gaseous Mo(CO)(CNMe), name: carbonyl(methyl isocyanide)molybdenum
functional: ωB97M-V//ωB97X-D3(BJ)
remark: a ground state's spin is unsure
vertical ionization energy: 6.35 eV

wurtzite GaN with Sc on 16.7% of the cation sites, (0001) film at +2% biaxial strain, one quasi-random Ga40Sc8N48 cell
functional: r²SCAN
remark: the same calculation in HSE06 missed its lab check
calculated band gap (counting any defect levels): 2.4 eV

wurtzite AlN with Ca on 12.5% of the cation sites and Zr on 12.5% of the cation sites, stress-free, one quasi-random Al36Ca6Zr6N48 cell
functional: DFT-LDA
remark: the same calculation in r2SCAN+rVV10 missed its lab check
optical permittivity perpendicular to c: 5.30
optical permittivity along c: 5.56

WC-type molybdenum phosphide, r2SCAN-relaxed structure
functional: GGA-PBEsol
product ρλ of resistivity and mean free path (constant mean free path, along a): 12.6 ×10⁻¹⁶ Ω m²
product ρλ of resistivity and mean free path (constant mean free path, along c): 8.99 ×10⁻¹⁶ Ω m²
product ρλ of resistivity and mean free path (constant mean free path, from the conductivity's mean over directions): 11.1 ×10⁻¹⁶ Ω m²

amorphous InGaZnO4 quenched at 3 K/ps, H atom (of a hydroxyl; nearest O at 0.971 and 1.84 Å; its O has Zn at 1.94 Å (which has 5 O), In at 2.41 Å (5 O)) at interstitial H (charge -1; as a hydroxyl; nearest metals Zn at 2.3 Å, Ga at 2.3 Å, In at 2.5 Å, Ga at 2.8 Å and In at 2.8 Å)
functional: r²SCAN
remark: such values missed their lab check, which had only other elements; a learned potential made the glass; it may ionize in a larger cell; metals trap two of the electrons, and in HSE06 such forms are almost never as stable as charge +1
quadrupole coupling C_Q of ²H: 0.276 MHz
field-gradient asymmetry η: 0.03

MoOCl4* → MoOCl3* + Cl* on Mo(110) precovered with 10.7 O/nm², A = 1.12 nm²
functional: optB88-vdW//rev-vdW-DF2
remark: the same calculation in rev-vdW-DF2 missed its lab check on clean surfaces' barriers; the layer has a lower arrangement that the search missed; the barrier may be far too high, as the path may not begin at the reactant's lowest pose; the layer rearranges into a higher form than its reference, and a lower one may exist; a lower path, on which other bonds change too, may exist; the clean surface's value is doubtful
energy of the transition state less that on the clean surface, both relative to the gas: 3.56 eV

interstitial H in a stack of orthorhombic Hf0.5Zr0.5O2 between TiN(111) electrodes with 5.6 more O per nm², 2.5 Å from the electrode's outer plane at interface 1, 6.3×10¹³ per cm²
functional: GGA-PBEsol
remark: one site in one model
number of Bader electrons that the electrode gains from the defect: -0.33
Bader charge of the H atom: -0.49 e

fcc Rh Σ5 (310)[001] symmetric tilt grain boundary with P segregant, interstitial site, solute coverage 4.38 atoms/nm²
functional: PBEsol + Landauer transport
remark: the same calculation in r2SCAN missed its lab check on pure metals' clean boundaries; the solute changed the boundary's structure; may not be converged
specific resistance added to the clean boundary's: 0.012 fΩ m²
specific resistance: 0.555 fΩ m²
mean electron reflection probability: 56.6 %
Landauer conductance per area: 1.019 ×10¹⁵ S/m²